compound, space group, case, method, remark, result
wz-Al0.75Sc0.25N with a cation-site B concentration of 8.33%, -, "single-domain (0001) epitaxial film, +3% biaxial strain, alloy modeled by one Al32Sc12B4N48 SQS", DFT-LDA, not checked against measurements, C11 271 GPa; C12 124 GPa; C13 120 GPa; C33 152 GPa; C44 117 GPa
interstitial H in the subsurface of Si-terminated Mo3Si(110), -, "1.5 hydrogen atoms per nm², in the most stable of the sites lying 2.15 to 4.3 Å under the surface", r2SCAN+rVV10 on rescaled rev-vdW-DF2 geometries, the same calculation in rev-vdW-DF2 missed its lab check on pure metals, absorption energy of H relative to ½ H2(g) (negative = exothermic) 0.93 eV; energy relative to the H adatom 1.02 eV
gas-phase reaction TiCp(OMe)3 + SiH4 → TiCpH(OMe)2 + SiH3(OMe), -, -, ωB97M(2)//PBE0-D3(BJ), not checked against measurements, 298 K reaction enthalpy 40.0 kJ/mol
non-crystalline In–Ga–Zn oxide with [In]:[Ga]:[Zn] = 2:1:3, -, "O atom (bonded to 3 In and 1 Zn; 2.56 Å from the defect) at interstitial H (charge +1; as a hydroxyl; nearest metals Ga at 2.4 Å, In at 2.6 Å, In at 2.7 Å, In at 2.8 Å and In at 3.1 Å)", HSE06 on r2SCAN geometries, such values missed their lab check; a learned potential made the glass, ¹⁷O quadrupole coupling constant (C_Q) -2.34 MHz
non-crystalline In–Ga–Zn oxide with [In]:[Ga]:[Zn] = 1:1:2, -, "Ga atom (bonded to 5 O; 3.73 Å from the defect) at an O vacancy holding one H (charge -1; as H on metal; the missing O was bonded to 1 In and 2 Zn; nearest metals Zn at 1.6 Å, Zn at 1.9 Å, In at 2.0 Å, Zn at 3.0 Å and Zn at 3.1 Å)", LAK on r2SCAN geometries, "such values missed their lab check; a learned potential made the glass; it may ionize in a larger cell; metals trap two of the electrons, and in HSE06 such forms are almost never as stable as charge +1", C_Q(⁷¹Ga) -28.5 MHz
Ge–Ge bond cleavage in the SiGe cluster model GeH(SiH3)2-GeH3 by HF2⁻ in aqueous solution, -, "3 more waters included explicitly, 1 mol dm⁻³ etchant, proceeds directly with no adduct", ωB97M-V/C-PCM//B3LYP-D4, this method missed its lab check, "Gibbs free energy of association of the separated reactants into the reactant complex at 25 °C 40.7 kJ/mol; Gibbs free energy change from the isolated reactants to the first transition state, where the germanium–fluorine bond forms and the germanium–germanium bond breaks, at 25 °C 163.5 kJ/mol; Gibbs free energy of the intermediate (bond cleaved, new group on the central atom) relative to the separated reactants at 25 °C 145.9 kJ/mol; product-complex free energy at 25 °C, referenced to the free reactants 48.9 kJ/mol"
InGaZnO4 in the amorphous phase, -, "O atom (neighbours Ga at 1.93 Å (which has 4 O), In at 2.16 Å (5 O), In at 2.17 Å (6 O), In at 2.34 Å (6 O); 2.5 Å from the defect) at an O vacancy (charge 0; the missing O was bonded to 3 In and 1 Ga; nearest metals In at 1.8 Å, In at 2.0 Å, In at 2.2 Å, Ga at 2.4 Å and Ga at 3.3 Å)", r2SCAN with half a core hole, such values missed their lab check; a learned potential made the glass, O K-edge NEXAFS onset shift referenced to the same atom without the defect -0.59 eV; shift in the center of gravity of the O K-edge absorption relative to the same atom without the defect -0.27 eV
Cu adatom on Cu(110), -, -, transition-state theory on RPBE with r2SCAN+rVV10's prefactor, "the same calculation in r2SCAN+rVV10 missed its lab check on barriers; the prefactor is assumed, and may be tenfold off", "atomic exchange rate per path, adatom with surface atom, at 25 °C 9.9e+06 s⁻¹; atomic exchange rate per path, adatom with surface atom, at 100 °C 1.2e+08 s⁻¹; atomic exchange rate per path, adatom with surface atom, at 250 °C 2.1e+09 s⁻¹; atomic exchange rate per path, adatom with surface atom, at 400 °C 1e+10 s⁻¹"
reaction HSO2(g) → S(O)H(g) + O(g), -, -, B2GP-PLYP-D3(BJ)//ωB97X-D3(BJ), not checked against measurements, bond dissociation energy at 0 K 3.74 eV
gas-phase ligand-exchange reaction TaF5 + Al(CH3)3 → Ta(CH3)F4 + Al(CH3)2F, -, -, ωB97X-D3(BJ), -, ΔS of reaction at 1 bar and 298 K 20.4 J/(mol K); zero-point energy correction to the reaction enthalpy 1.2 kJ/mol
a C dangling bond (backed by three Si) with added F near the interface of Al2O3 on 4H-SiC(0001), -, "1.0 Å into the 4H-SiC from interface 2, the C face, (000-1), of 4H-SiC against Al2O3", HISS, "one site in one model; the site was built around H, so may be tight; a lower structure may be missing; not checked against measurements", "energy released on binding a free F atom, with the defect in charge state 0 both before and after 4.15 eV; binding energy with respect to free atomic fluorine (positive when bound) for E_F at the valence band edge of 4H-SiC 4.15 eV; binding energy relative to an isolated F atom with the Fermi level at midgap of 4H-SiC (positive = bound) 5.09 eV; energy released on binding a free F atom with the Fermi level at the bottom of the 4H-SiC conduction band 6.93 eV"
bare Ru(0001), -, "C atom (bonded to 2 H, and to 3 Ru of the surface) of intact adsorbed CH2, coverage 0.99 per nm²", r2SCAN ΔSCF on r2SCAN+rVV10 geometries, -, carbon 1s electron binding energy below the Fermi level after calibration against a single experimental peak 283.50 eV
gas-phase oxidative addition IrCp(CO) + NH3 → IrH(NH2)Cp(CO), -, -, PW6B95-D3(BJ)//ωB97X-D3(BJ), the same calculation in ωB97M-V missed its lab check on transition metals' reaction enthalpies; strong spin-orbit coupling is left out, ΔH_r(T = 298 K) -124.1 kJ/mol
gas-phase electron-impact dissociative ionization e + Rh(OH)2 → Rh(OH)⁺ + OH + 2e, -, -, CCSD(T)//ωB97X-D3(BJ), not checked against measurements; a ground state's spin is unsure, reaction threshold energy from thermochemistry at 0 K 11.76 eV
rhodium silicide (RhSi), Pnma, "Rh randomly substituted for Si, 3.0 defects per 100 lattice sites, i.e. 6% of the Si sublattice", DFT (PBEsol), "a cell changed shape, which a film might not allow", shortest Si–Si distance 2.58 Å; closest Si···Rh contact 2.27 Å; shortest Rh–Rh distance 2.51 Å
clean Pt(111) surface, -, "reaction Mo(NtBu)2(NMe2)2 → Mo(NtBu)2(NMe2)* + NMe2* (Mo(NtBu)2(NMe2)2 = bis(tert-butylimido)bis(dimethylamido)molybdenum), slab cell with a surface area of 1.07 nm²", rev-vdW-DF2//r2SCAN+rVV10, not checked against measurements; its electronic state is in doubt, "E(adsorbed products) − E(separated reactants), with the surface annealed -3.13 eV"